First-principles data

| Formula | Space group | Functional | Calculated direct–fundamental bandgap difference (TASK) [eV] |
|---|---|---|---|
| Si | Imma, no. 74 | TASK | 0.00 |
| SnTa2TeO10 | P1 | TASK | 0.15 |
| PtSeS | R3m | TASK | 0.30 |
| GeP | R3m, no. 160 | TASK | 1.36 |
| ZrNbVWO10 | P2 | TASK | 0.06 |
| In₃AsS₃ | Cm, no. 8 | TASK | 0.08 |
| ordered LaZr₀.₅Ti₀.₅O₂N | Pc, no. 7 | TASK | 0.05 |
| ordered BaSn₂Te₂.₅S₀.₅ | P-3m1, no. 164 | TASK | 0.00 |
| ZnSiSb2 | I-42d | TASK | 0.16 |
| In₂SeS₂ | P-3m1, no. 164 | TASK | 0.49 |
| In2Se5 | C2 | TASK | 0.07 |
| GeSi₂As₃ | Cm, no. 8 | TASK | 0.29 |
| Lu₂S₃ | R-3c, no. 167 | TASK | 0.36 |
| ordered Ga₀.₇₅Al₀.₂₅Te₀.₂₅Se₀.₇₅ | P3m1, no. 156 | TASK | 0.00 |
| Ag8SF6 | R-3 | TASK | 0.19 |
| HfTiSnO₆ | P4₂nm, no. 102 | TASK | 0.00 |
| Mg₂Cd₂InAsSe₄ | R3m, no. 160 | TASK | 0.00 |
| CaSn₂(OH)₆ | R-3, no. 148 | TASK | 0.01 |
| Hf₂OS₃ | P2₁/m, no. 11 | TASK | 0.05 |
| wurtzite BeTe | - | TASK | 0.62 |
| GaS | R3m | TASK | 0.43 |
| Ga₂AlN₃ | Imm2, no. 44 | TASK | 0.00 |
| AlSnF5 | C2/m | TASK | 0.06 |
| double perovskite Cs₂AgGaBr₆ | - | TASK | 0.00 |
| SiC | P-3m1 | TASK | 1.68 |
| Ge2SiAs3 | C2/m | TASK | 0.00 |
| BeAu₂SiS₄ | I222, no. 23 | TASK | 0.15 |
| CaBeO₂ | P3₁21, no. 152 | TASK | 0.22 |
| ordered Na₀.₅Li₀.₅BC | P6₃/mmc, no. 194 | TASK | 0.44 |
| 2H-WSeS | P63mc | TASK | 0.53 |
| ZrNH | Pnma | TASK | 0.00 |
| Cd5SeS4 | R3m | TASK | 0.00 |